Simulation summary

C6H9InF3NO in P21/c was studied in HSE06+D3(BJ) (remark: doubtful), where its me* equals 8.78 m0.